Simulation summary

crystal, space group, system, functional, remark, result
CsYMnCl6, "P-31c, no. 163", -, PET-OMat-S (machine-learned potential), -, bulk elastic modulus 14 GPa
TiNi5, "Cmmm, no. 65", -, PET-OMat-S (machine-learned potential), without LO-TO splitting, highest optical phonon frequency at Γ 273 cm⁻¹
gallium orthovanadate, "I41/amd, no. 141", -, MS2, -, direction-averaged hole mass mh (harmonic mean) 1.883 mₑ
CsK2MnSe4, "I-42m, no. 121", ↑↑↓ spin order, AM05, -, total magnetic moment per atom 0.08 μB/atom
tantalum digermanide, "Pnma, no. 62", -, r²SCAN+SOC, -, average DOS within approximately ±0.4 eV of the Fermi level 0.423 states/eV per atom
AuSnSb, "F-43m, no. 216", -, r²SCAN, -, density 9.278 g/cm3; average nearest-neighbour interatomic distance 2.941 Å; unit-cell parameter a 6.791 Å; minimum pair distance r_min around Au sites 2.941 Å
Pd6CoSi7, "P4/mmm, no. 123", -, PET-OMat-S (machine-learned potential), -, elastic stiffness constant C44 14.39 GPa; Hill-averaged Poisson ratio 0.446; longitudinal sound velocity vl (polycrystalline) 4.964 km/s; polycrystalline transverse sound velocity 1.553 km/s; θD from the mean sound velocity 219.7 K
Ca4S3, "R-3m, no. 166", -, PET-OMat-S (machine-learned potential), -, min. optical phonon freq. at Γ (imag. as negative) 77.18 cm⁻¹
Sn4C2TeSe, "P-6m2, no. 187", -, HSE, -, atomic volume 20.0 A^3/atom
Nb3Cr, P4/mmm, -, GGA-PBEsol, -, bulk elastic modulus 197 GPa
SrNiGe3, "I4mm, no. 107", -, GGA-PBEsol, -, calculated energy gap 0.00 eV
NpRh2Ge2, "I4/mmm, no. 139", +1.5% [001] uniaxial strain, GGA-PBEsol, -, average DOS within approximately ±0.2 eV of the Fermi level 1.779 states/eV per atom; spin polarization near the Fermi level 74.42 %; maximum site-projected spin moment 3.639 Bohr magnetons; energy difference ΔE with respect to the unstrained lattice 1.996 meV per atom; σ_uniaxial (tensile > 0) 2.621 GPa
Cr4Al11, "P-1, no. 2", at a pressure of 12 GPa, PBEsol+DMFT, "doubtful: the cells may differ in a second way, such as a distortion that only some of them made, so their differences needn't come from the stated change", largest persistent d-electron local moment in the paramagnet 0.432 Bohr magnetons; largest unscreened (instantaneous) d-shell local moment 1.991 Bohr magnetons
Ba2TiSnO6, "P4/mmm, no. 123", -, HSE, -, conduction-band effective mass 0.38 mₑ
CuAlSiO4, "I-4, no. 82", -, GGA-PBEsol, -, elastic stiffness constant C13 89.50 GPa; elastic stiffness constant C33 153.7 GPa; elastic stiffness constant C44 50.76 GPa; Hill-averaged Poisson ratio 0.328; longitudinal sound velocity vl (polycrystalline) 6.298 km/s; polycrystalline transverse sound velocity 3.188 km/s
LuCuAl4Ge2, "R-3m, no. 166", -, PET-OMat-S (machine-learned potential), -, min. optical phonon freq. at Γ (imag. as negative) 61.60 cm⁻¹